Te3Se (C2/m); r2SCAN+rVV10; magnetic moment per atom: 0.00 Bohr magnetons per atom
orthorhombic CsBeScSe3 (Cmcm); DFT-r2SCAN; magnetic moment per atom: 0.00 Bohr magnetons per atom
ZrNb2O6 (P42/mnm); DFT-r2SCAN; magnetic moment per atom: 0.22 Bohr magnetons per atom
monoclinic BaAuO2 (C2/m); DFT-HSE06; magnetic moment per atom: 0.00 Bohr magnetons per atom
orthorhombic LaY2Pt (Pnma); DFT-r2SCAN; magnetic moment per atom: 0.20 Bohr magnetons per atom
Co5Al6 (P-3m1); DFT-r2SCAN; magnetic moment per atom: 0.00 Bohr magnetons per atom
Li2RuO3 (C2/m); DFT-r2SCAN (remark: the magnetic order is undecided); magnetic moment per atom: 0.00 Bohr magnetons per atom
orthorhombic Cs5AsS4F2 (Amm2); r2SCAN+rVV10; magnetic moment per atom: 0.00 Bohr magnetons per atom
MnIrSi (Pnma); DFT-r2SCAN; magnetic moment per atom: 0.00 Bohr magnetons per atom
ScAlCO (R-3m); r2SCAN+rVV10; magnetic moment per atom: 0.00 Bohr magnetons per atom
orthorhombic CaZrO3 (Pnma); DFT-HSE06; magnetic moment per atom: 0.00 Bohr magnetons per atom
monoclinic MnFe4Ge3 (Pm); DFT-r2SCAN; magnetic moment per atom: 0.00 Bohr magnetons per atom
tetragonal Ra5Bi2O2 (P4/mmm); r2SCAN+rVV10; magnetic moment per atom: 0.00 Bohr magnetons per atom
Pr4Mg5Ge6 (Cmc21); DFT-r2SCAN (remark: 4f moments left out); magnetic moment per atom: 0.00 Bohr magnetons per atom
Sr3MgTa2O9 (P-3m1); DFT-r2SCAN; magnetic moment per atom: 0.00 Bohr magnetons per atom
tetragonal MgHgZn2Se4 (I-42m); DFT-r2SCAN; magnetic moment per atom: 0.00 Bohr magnetons per atom
monoclinic V2Mo2C3 (C2/m); DFT-r2SCAN; magnetic moment per atom: 0.00 Bohr magnetons per atom
monoclinic Zr2CuSi2 (C2/m); DFT-r2SCAN; magnetic moment per atom: 0.00 Bohr magnetons per atom
LaNiIn4 (Cmcm); DFT-r2SCAN; magnetic moment per atom: 0.00 Bohr magnetons per atom
tetragonal CuPS3 (P42/mnm); r2SCAN+rVV10; magnetic moment per atom: 0.00 Bohr magnetons per atom
triclinic FeMoO4 (P-1); DFT-r2SCAN; magnetic moment per atom: 0.67 Bohr magnetons per atom
EuNi2Ga3 (Cmcm); DFT-r2SCAN; magnetic moment per atom: 0.00 Bohr magnetons per atom
triclinic La3PN5 (P-1); r2SCAN+rVV10; magnetic moment per atom: 0.00 Bohr magnetons per atom
orthorhombic NaDyTi2O6 (Imm2); r2SCAN+U (remark: 4f moments left out); magnetic moment per atom: 0.00 Bohr magnetons per atom